Simulation summary

Task: estimate the PBE+D3(BJ) result for GeSi3O8 (C2) (+0.8% biaxial strain in the (001) plane).
Answer: harmonic mean of the directional hole effective masses 2.362 m₀

Task: estimate the WC result for strontium zirconate (SrZrO3) (Pm-3m, No. 221) (in the SrTiO3 lattice).
Answer: harmonic mean of the directional hole effective masses 0.558 m₀

Task: estimate the GGA-PBE result for Na2SnMoO6 (R-3, No. 148).
Answer: harmonic mean of the directional hole effective masses 3.128 m₀

Q: What does rev-vdW-DF2 give for ordered GeS0.5Se0.5 (P21/m, No. 11)?
A: The harmonic mean of the directional hole effective masses is 0.480 m₀.

Task: estimate the PBE+D3(BJ) result for AuLiBrI (P3m1, No. 156).
Answer: harmonic mean of the directional hole effective masses 0.706 m₀

Task: estimate the vdW-DF result for fluorite-type lead fluoride (+1.2% equibiaxial strain in (001)) (remark: doubtful).
Answer: harmonic mean of the directional hole effective masses 5.896 m₀

Q: What does GGA-PBE give for InGa2N3 (Cm) (+2% biaxial strain in the (100) plane)?
A: The harmonic mean of the directional hole effective masses is 0.125 m₀, the E(ε) − E(0) is 10.48 meV/atom and the average in-plane stress (σ_xx + σ_yy)/2 (tensile > 0) is 6.277 GPa.

Q: What does GGA-PBE give for ordered Al0.8In0.2N (R-3m, No. 166)?
A: The harmonic mean of the directional hole effective masses is 0.847 m₀.

Q: What does GGA-PBEsol give for a freestanding sheet of ZrSSe?
A: The harmonic mean of the directional hole effective masses is 0.190 m₀.

Q: What does AM05 give for AlSc3O6 (R3) (-3% uniaxial strain along [0001])?
A: The harmonic mean of the directional hole effective masses is 1.171 m₀.

Q: What does LDA+SOC give for RbAu3Se2 (P-3m1, No. 164) (+2.4% equibiaxial strain in (0001))?
A: The harmonic mean of the directional hole effective masses is 0.418 m₀.

Task: estimate the LAK result for Zr2TiGeO8 (Cm) (at 20 GPa) (remark: doubtful).
Answer: harmonic mean of the directional hole effective masses 4.068 m₀

Task: estimate the GGA-PBE result for Y2GaAlAs4 (Cm, No. 8).
Answer: harmonic mean of the directional hole effective masses 1.270 m₀

Q: What does LAK give for Sn2ScTaO6 (Fm-3m, No. 225) (under 5 GPa)?
A: The harmonic mean of the directional hole effective masses is 0.439 m₀.

Task: estimate the GGA-PBEsol result for ScAlO3 perovskite (Pnma) (+1.5% uniaxial strain along [001]) (remark: doubtful: the differences between the cells may be largely numerical noise or rounding).
Answer: harmonic mean of the directional hole effective masses 1.066 m₀

Task: estimate the GGA-PBEsol result for ordered AlAs0.5Sb0.5 (P-4m2, No. 115).
Answer: harmonic mean of the directional hole effective masses 0.192 m₀, G_VRH 33.44 GPa, VRH-averaged elastic modulus E 85.04 GPa, c11 113.5 GPa and c12 26.34 GPa

Task: estimate the r²SCAN result for CuPt-ordered InGaP2 (R3m) (on the lattice of InAlP2).
Answer: harmonic mean of the directional hole effective masses 0.205 m₀

Task: estimate the GGA-PBEsol result for WMo2S6 (P3m1, No. 156) (uniaxial strain ε = +1% along [11-20]).
Answer: harmonic mean of the directional hole effective masses 0.639 m₀

Q: What does GGA-PBEsol give for cubic zinc sulfide (+0.8% equibiaxial strain in (001))?
A: The harmonic mean of the directional hole effective masses is 0.353 m₀, the E(ε) − E(0) is 0.606 meV/atom and the average in-plane stress (σ_xx + σ_yy)/2 (tensile > 0) is 0.732 GPa.
When unstrained ZnS (zincblende, F-43m) is measured, the hole mass is 0.59 m_e (300 K).

Q: What does vdW-DF-cx give for InAl2GaP3Sb (P1, No. 1)?
A: The harmonic mean of the directional hole effective masses is 0.229 m₀.

Q: What does r²SCAN give for K3TiF7 (P4/mbm, No. 127) (remark: doubtful)?
A: The harmonic mean of the directional hole effective masses is 8.040 m₀.

Q: What does MS2 give for perovskite gadolinium scandate (remark: doubtful)?
A: The harmonic mean of the directional hole effective masses is 1.077 m₀.

Task: estimate the GGA-PBE result for Sc4InAl3N8 (C2/m, No. 12) (uniaxial strain ε = +0.5% along [100]).
Answer: harmonic mean of the directional hole effective masses 0.460 m₀, E(ε) − E(0) 0.203 meV/atom and uniaxial tensile stress (negative in compression) 1.202 GPa

Q: What does GGA-PBE give for GaAlO3 (R3c, No. 161) (+0.8% equibiaxial strain in (0001))?
A: The harmonic mean of the directional hole effective masses is 1.592 m₀, the E(ε) − E(0) is 1.644 meV/atom and the average in-plane stress (σ_xx + σ_yy)/2 (tensile > 0) is 3.817 GPa.